Computed values

We ran DD-RSH-CAM on interstitial cobalt in hafnon (HfSiO4) (remark: a lower state may be missing; the carriers may be the host's own; a charge may not be stable; this method missed its lab check) and found that its upper limit of the stable charge-state range is 4 e.
We ran HSE06 on boron incorporated on the selenium sublattice in cubic Zn4SeS3 (P-43m) (an ordered alloy) (remark: a charge may not be stable; a further charge may be stable) and found that its upper limit of the stable charge-state range is 5 e.
When interstitial carbon in rock salt PbSe (Fm-3m) is calculated with r²SCAN+rVV10 with HSE06 band edges (remark: a lower state may be missing; a charge may not be stable; a further charge may be stable; this method missed its lab check), the upper limit of the stable charge-state range is 4 e.
When silver incorporated on the zinc sublattice in tetragonal MgZnSe2 (P-4m2) (an ordered alloy) is calculated with HSE06 (remark: a further charge may be stable), the upper limit of the stable charge-state range is 0.00 e and the lowest stable charge state is -1 e.
We ran r²SCAN with HSE06 band edges on barium incorporated on the calcium sublattice in cubic CaF2 and found that its upper limit of the stable charge-state range is 0.00 e and its lowest stable charge state is -1 e.
We ran DD-RSH-CAM on indium incorporated on the zinc sublattice in cubic MgZn3Se4 (P-43m) (an ordered alloy) (remark: a lower state may be missing; a further charge may be stable; this method missed its lab check) and found that its upper limit of the stable charge-state range is 1 e and its lowest stable charge state is -1 e.
When germanium incorporated on the phosphorus sublattice in cubic InAl3P4 (P-43m) (an ordered alloy) is calculated with DD-RSH-CAM (remark: this method missed its lab check), the upper limit of the stable charge-state range is 1 e and the lowest stable charge state is -1 e.
When interstitial titanium in tetragonal GaAlSb2 (P-4m2) (an ordered alloy) is calculated with DD-RSH-CAM (remark: a lower state may be missing; a further charge may be stable; this method missed its lab check), the upper limit of the stable charge-state range is 2 e and the lowest stable charge state is 0.00 e.
When rhodium incorporated on the germanium sublattice in triclinic Ge4Se3S (P-1) (an ordered alloy, on the 2i site with 1 S + 2 Se neighbours at a mean 2.53 Å) is calculated with DD-RSH-CAM, the upper limit of the stable charge-state range is 1 e.
When magnesium incorporated on the lanthanum sublattice in A-La2O3 is calculated with HSE06 (remark: a further charge may be stable; not checked against measurements), the upper limit of the stable charge-state range is 2 e and the lowest stable charge state is -1 e.
We ran DD-RSH-CAM on hafnium incorporated on the aluminum sublattice in cubic Ga3AlP4 (P-43m) (an ordered alloy) (remark: this method missed its lab check) and found that its upper limit of the stable charge-state range is 1 e.
We ran DD-RSH-CAM on potassium incorporated on the gallium sublattice in zinc blende GaP (remark: a further charge may be stable) and found that its upper limit of the stable charge-state range is 0.00 e and its lowest stable charge state is -2 e.